Computed values

## Mg6SiAl in P4/mmm
DFT (PBEsol) results
elastic constant C44: 24.88 GPa
Poisson's ratio (Hill average): 0.272
longitudinal speed of sound in a polycrystal: 6.358 km/s
transverse speed of sound in a polycrystal: 3.561 km/s
elastic Debye temperature: 436.0 K

## Nb4WMo in P-3m1
MACE-MPA-0 (machine-learned potential) results
elastic constant C44: 83.42 GPa
Poisson's ratio (Hill average): 0.402
longitudinal speed of sound in a polycrystal: 5.243 km/s
transverse speed of sound in a polycrystal: 2.126 km/s
elastic Debye temperature: 276.8 K

## PtIrGe in F-43m
DFT (PBEsol) results
elastic constant C44: 60.82 GPa
Poisson's ratio (Hill average): 0.350
longitudinal speed of sound in a polycrystal: 4.571 km/s
transverse speed of sound in a polycrystal: 2.195 km/s
elastic Debye temperature: 292.6 K

## CuRuNb in I4mm
PET-MAD-S 1.6 (machine-learned potential) results
elastic constant C44: 82.19 GPa
Poisson's ratio (Hill average): 0.338

## Pd2TaP2 in P-3m1
SevenNet-0 (machine-learned potential) results
elastic constant C44: 36.45 GPa
Poisson's ratio (Hill average): 0.454
longitudinal speed of sound in a polycrystal: 4.711 km/s
transverse speed of sound in a polycrystal: 1.371 km/s
elastic Debye temperature: 185.4 K

## VZrHf2N4 in P3m1
MACE-MPA-0 (machine-learned potential) results
elastic constant C44: 111.3 GPa
Poisson's ratio (Hill average): 0.263
longitudinal speed of sound in a polycrystal: 6.396 km/s
transverse speed of sound in a polycrystal: 3.628 km/s
elastic Debye temperature: 538.3 K

## Ti2CSb in P63/mmc
SevenNet-0 (machine-learned potential) results
elastic constant C44: 54.73 GPa
Poisson's ratio (Hill average): 0.330
longitudinal speed of sound in a polycrystal: 5.803 km/s
transverse speed of sound in a polycrystal: 2.925 km/s
elastic Debye temperature: 393.1 K

## CrB3 in R-3m
DFT (PBEsol) results
elastic constant C44: 238.0 GPa
Poisson's ratio (Hill average): 0.226
longitudinal speed of sound in a polycrystal: 10.59 km/s
transverse speed of sound in a polycrystal: 6.297 km/s
elastic Debye temperature: 1048 K

## YAlCO in R-3m
SevenNet-l3i5+D3(BJ) (machine-learned potential) results
elastic constant C44: 93.37 GPa
Poisson's ratio (Hill average): 0.259
longitudinal speed of sound in a polycrystal: 7.986 km/s
transverse speed of sound in a polycrystal: 4.553 km/s
elastic Debye temperature: 636.7 K

## SnGaAgO4 in I-4
SevenNet-0 (machine-learned potential) results
elastic constant C44: 23.28 GPa
Poisson's ratio (Hill average): 0.363
longitudinal speed of sound in a polycrystal: 3.870 km/s
transverse speed of sound in a polycrystal: 1.795 km/s
elastic Debye temperature: 234.3 K

## ordered Mg0.5Hg0.5Se0.25Te0.75 in P-4m2
PET-OMat-S (machine-learned potential) results
elastic constant C44: 15.35 GPa
Poisson's ratio (Hill average): 0.357
longitudinal speed of sound in a polycrystal: 3.005 km/s
transverse speed of sound in a polycrystal: 1.418 km/s
elastic Debye temperature: 146.5 K

## GaCuNb4C2 in P-6m2
SevenNet-0 (machine-learned potential) results
elastic constant C44: 62.47 GPa
Poisson's ratio (Hill average): 0.344
longitudinal speed of sound in a polycrystal: 5.359 km/s
transverse speed of sound in a polycrystal: 2.615 km/s
elastic Debye temperature: 359.1 K

## Rh5Ni in P-6m2
PET-OMat-S (machine-learned potential) results
elastic constant C44: 54.26 GPa
Poisson's ratio (Hill average): 0.336
longitudinal speed of sound in a polycrystal: 5.408 km/s
transverse speed of sound in a polycrystal: 2.687 km/s
elastic Debye temperature: 375.5 K

## ZnFrI3 in P63/mmc
DFT (PBEsol) results
elastic constant C44: 1.02 GPa
highest zone-centre vibration of the computed cell: 154.9 cm⁻¹
Poisson's ratio (Hill average): 0.353

## CoMo2Nb3 in P4/mmm
PET-OMat-S (machine-learned potential) results
elastic constant C44: 42.49 GPa
Poisson's ratio (Hill average): 0.365
longitudinal speed of sound in a polycrystal: 5.549 km/s
transverse speed of sound in a polycrystal: 2.558 km/s
elastic Debye temperature: 339.0 K

## PdTaS2 in R-3m
PET-OMat-S (machine-learned potential) results
elastic constant C44: 18.11 GPa
Poisson's ratio (Hill average): 0.339
longitudinal speed of sound in a polycrystal: 4.256 km/s
transverse speed of sound in a polycrystal: 2.103 km/s
elastic Debye temperature: 267.7 K